Simulation summary

YTiIr₂Al (I4̄m2)
functional: optB88-vdW
cell volume per atom: 19 Å3/atom